At the RPBE//r2SCAN+rVV10 level, the reaction Al-N-H* + AlCl3 → Al-N-AlCl2* + HCl (next cycle's ligand exchange; following N-H* + AlMe3 → N-AlMe2* + CH4 and then N-AlMe2* + NH3 → N-AlMe(NH2)* + CH4 and then N-AlMe(NH2)* + NH3 → N-Al(NH2)2* + CH4; the grafted Al is bonded to one N and two NH2 of the surface) on β-Si$_{3}$N$_{4}$(0001) functionalized with 6.0 NH$_{2}$ and 6.0 NH per square nanometer (cell area 1.50 nm²) (remark: not checked against measurements) shows an adsorption energy before reaction (negative if bound) of -1.87 eV, a reaction energy (from the separated reactants to the separated products) of -0.51 eV, a reaction energy (from the separated reactants to the adsorbed products, before desorption) of -0.92 eV and a desorption energy of the gaseous product of 0.40 eV.
At the HSE06-D3(BJ)//r2SCAN+rVV10 level, the etch step (*Ge)2(*GeBr)GeBr + HF(g) → (*Ge)2(*GeBr)GeF + HBr(g) (HF replacing Br) on Br-Ge(100) surface (2×1, 1 Br on each dimer atom) (cell area 1.28 nm²) (remark: not checked against measurements) shows an adsorption energy before reaction (negative if bound) of -0.18 eV, a reaction energy (from the separated reactants to the separated products) of 0.73 eV, a reaction energy (from the separated reactants to the adsorbed products, before desorption) of 0.46 eV and a desorption energy of the gaseous product of 0.26 eV.
According to HSE06-D3(BJ)//r2SCAN+rVV10, the reaction O-AlMe2* + H2O2 → O-AlMe(OOH)* + CH4 (co-reactant's ligand exchange; following O-H* + AlMe3 → O-AlMe2* + CH4; the grafted Al is bonded to one O and one OH of the surface) on α-cristobalite SiO$_{2}$(101) slab with 4.9 single Si–OH groups per square nanometer of surface (cell area 1.63 nm²) (remark: not checked against measurements) has an adsorption energy before reaction (negative if bound) of -0.79 eV, a reaction energy (from the separated reactants to the separated products) of -1.20 eV, a reaction energy (from the separated reactants to the separated products, at the best site found) of -1.68 eV and a reaction energy (from the separated reactants to the adsorbed products, before desorption) of -1.07 eV.
According to r2SCAN+rVV10, the reaction Si2H6 → SiH3* + SiH3* (dissociative adsorption) on Cu(111) clean surface (0.88 nm² supercell) (remark: not checked against measurements) has an adsorption energy before reaction (negative if bound) of -1.50 eV, a reaction energy (from the separated reactants to the product) of -1.45 eV and a reaction energy (from the separated reactants to the product, at the best site found) of -1.70 eV.
According to HSE06-D3(BJ)//r2SCAN+rVV10, the reaction H2S(g) → SH* + H* (dissociative adsorption; SH goes to the Ga atom and H to the As atom) at two bonded surface atoms (bare Ga and bare As) on clean GaAs(110) (1.35 nm² cell) (remark: not checked against measurements) has an adsorption energy before reaction (negative if bound) of -0.96 eV and a reaction energy (from the separated reactants to the product) of -1.05 eV.
At the HSE06-D3(BJ)//r2SCAN+rVV10 level, the reaction O-SiH(NMe2)2* + H2O → O-SiH(NMe2)(OH)* + HNMe2 (co-reactant's ligand exchange; following O-H* + SiH(NMe2)3 → O-SiH(NMe2)2* + HNMe2; the grafted Si is bonded to one O of the surface) on hydroxylated α-Al$_{2}$O$_{3}$(0001), with 15.3 bridging OH per nm² (cell area 1.37 nm²) (remark: not checked against measurements) shows an adsorption energy before reaction (negative if bound) of -0.66 eV, a reaction energy (from the separated reactants to the separated products) of -0.64 eV, a reaction energy (from the separated reactants to the adsorbed products, before desorption) of -1.31 eV and a desorption energy of the gaseous product of 0.67 eV.
At the RPBE//r2SCAN+rVV10 level, the reaction Si(SiH3)4(g) + H* → Si(SiH3)3* + SiH4(g) (exchange with a surface group; the two bonds swap partners) at a surface Si atom on Si(001)-2×1 with H termination (cell area 2.36 nm²) (remark: not checked against measurements) shows an adsorption energy before reaction (negative if bound) of 0.45 eV, a reaction energy (from the separated reactants to the separated products) of 0.35 eV, a reaction energy (from the separated reactants to the adsorbed products, before desorption) of 0.67 eV and a desorption energy of the gaseous product of -0.31 eV.